Calculated properties

| crystal | space group | system | method | remark | result | experimental value |
|---|---|---|---|---|---|---|
| orthorhombic Ba3Au3Ag2 | Cmcm | (110) slab, 8.8 Å thick film | HSE06 | - | calculated band gap 0.00 eV | - |
| Y3PdAl3Si2 | - | (10-10) film, about 12 Å thick (on the ordered crystal's own axes) | PBEsol | - | work function 2.96 eV | - |
| monoclinic Ba3Pd2Ag7 | C2/m | Pd_Ag× center (6-fold site), 36-atom cell, chemical potentials of the pure elements | PBEsol | - | defect formation energy -0.66 eV | - |
| tetragonal Ru3Pt2NiAl2 | P4/mmm | - | vdW-DF2 | - | calculated band gap 0.00 eV | - |
| Ba2Nb5O9 | P4/mmm | - | HISS | - | density of states within about 0.4 eV of the Fermi level 0.104 states/eV per atom | - |
| Fe3O4 | I41/amd | - | PBEsol | - | density of states within about 0.4 eV of the Fermi level 0.861 states/eV per atom; spin polarisation near the Fermi level -94.03 %; largest spin moment on one atom 3.148 μB | Fe3O4 (Fd-3m): ordered moment 4 μB (powder, for Fe, 298 K, A (tetrahedral) site, room temperature uncertain) |
| tetragonal PrSF | P4/nmm | O_F center, 12.5% O substitution | MVS | - | net spin moment of the cell 15 μB; largest spin moment on one atom 1.805 μB | - |
| monoclinic BaPtGa3 | C2/c | Cd_Ga center (5-fold site), site fraction 1/18 | HSE06 | - | substitution energy 0.72 eV | - |
| CoAu5 | - | (101) film, about 11 Å thick ({331} on the underlying cubic axes), with Ni for the outermost Au | HSE12 | - | calculated band gap 0.00 eV | - |
| orthorhombic V3W2Mo3 | Immm | - | PBEsol | - | volume 14.5 Å³ per atom | - |
| orthorhombic HgS (mercury sulfide) | Pmn21 | Cd_Hg center (4-fold site), site fraction 1/12 | HSE06+D3(BJ) | doubtful: it includes the strain energy of another functional's geometry | substitution energy -0.95 eV | - |
| TaRuAu | I4mm | (110) surface, 11.7 Å film | N12 | - | work function 4.48 eV | - |